Computed values

At the r²SCAN level, an O vacancy in a stack of amorphous Al2O3 between W(110) electrodes with 6.2 more O per nm² (5.7 Å from the electrode's outer plane at interface 2, in the amorphous Al2O3, at a site bonded to 3 Al, 8.8×10¹³ per cm²) (remark: one site in one model) shows a charge state adopted at the electrode's Fermi energy of 0.00 e, a number of electrons donated to the metal gate by the defect, Bader partitioning of 0.01 and a shortest distance between Al atoms across the vacancy of 2.88 Å.
According to rev-vdW-DF2, CH₃CH(CH₃)O* dissociation to CH₃C(CH₃)O* and H* on C54-phase TiSi₂(131) with mixed Si/Ti termination (indexed with a < b < c) has a TS C···H distance (bond cleavage) of 1.90 Å, a magnitude of the imaginary frequency at the transition state in the rigid-slab approximation of 242 1/cm, a net Bader charge of the adsorbate at the transition state of -0.76 e and a zero-point energy contribution to the forward activation barrier of -0.18 eV.
At the r2SCAN ΔSCF level, an O atom (neighbours Zn at 1.90 Å (which has 3 O), Zn at 1.90 Å (4 O), In at 2.06 Å (6 O); 3.2 Å from the defect) at an O vacancy with one H 3.2 Å away (charge -1; as H on metal; the missing O was bonded to 1 In, 1 Ga and 1 Zn; the metals nearest to the vacant site are In at 1.7 Å, In at 2.0 Å, In at 2.3 Å, Zn at 2.3 Å and Zn at 3.7 Å) in amorphous In-Ga-Zn-O (In:Ga:Zn = 5:1:6) (remark: not checked against measurements; a learned potential made the glass; the structure isn't a minimum in HSE06; metals trap two of the electrons, and in HSE06 such forms are almost never as stable as charge +1; without the cell's charged background, about 0.2 eV higher per unit of positive charge) shows a XPS chemical shift ΔEb of the O 1s level relative to its mean in the defect-free film of -0.36 eV.
According to r²SCAN, an interstitial Fe atom in OSG (SiCOH) with two methyl groups per three Si atoms (charge +2, mean over cells' lowest sites) (remark: this method missed its lab check; the glass is a bond-switching model) has a d_min(Fe–X), X = any neighbouring atom of 2.04 Å.
According to HSE06 on r2SCAN geometries, an O atom (bonded to 2 In and 2 Ga at 1.85 to 2.49 Å) in a-InGaO (In:Ga = 1:1) (defect-free, quenched sample 7) (remark: such values missed their lab check; a learned potential made the glass) has a ¹⁷O C_Q of 3.69 MHz.
At the PBEsol (partly with r2SCAN force constants) + T-matrix and Boltzmann transport level, Si at an interstitial site in corundum-type Ga₂O₃ (charge +4, no free-carrier scattering, 1e20 defects/cm³, averaged over directions) (remark: the same calculation in r2SCAN missed its lab check on dopants that give free carriers; the defect's scattering is probably a little low) shows a κL reduction at room temperature of 28 % and an added lattice thermal resistivity Δ(1/κL) at room temperature of 25 m K/kW.
According to HSE06 on r2SCAN geometries, an O atom (bonded to 2 Ga and 1 Zn; to 2 Ga and 2 Zn without the defect; 2.78 Å from the defect) at an O vacancy (charge 0; the missing O was bonded to 1 Ga and 2 Zn; nearest metals Zn at 1.4 Å, Ga at 1.7 Å, Zn at 1.9 Å, Ga at 3.1 Å and Ga at 3.4 Å) in amorphous Ga-Zn oxide (Ga:Zn = 1:1) (remark: such values missed their lab check; a learned potential made the glass) has a ¹⁷O C_Q of 4.19 MHz.
At the r2SCAN on r2SCAN+rVV10 geometries level, 2H-MoTe2 (P63/mmc) with V on 12.5% of the Mo sites (1.6×10²¹ cm⁻³) (bulk layered crystal, periodic array of neutral dopants, at the undoped r2SCAN+rVV10 lattice, no spin-orbit coupling) (remark: the same calculation in HSE06 missed its lab check) shows a calculated doped-minus-undoped band gap difference using the host-like band edges of -0.097 eV.